DFT results

Within LDA (VWN), MgZnSSe [R3m] is found to have a calculated smallest direct gap of 1.720 eV. Within DFT-PBEsol, Ba2CN2Cl2 [C2/m] is found to have an elastic Debye temperature of 211.3 K.